Simulation summary

Q: What does PBEsol give for Ti₂ReBe (001) (space group No. 51)?
A: The surface energy is 2.14 J/m2.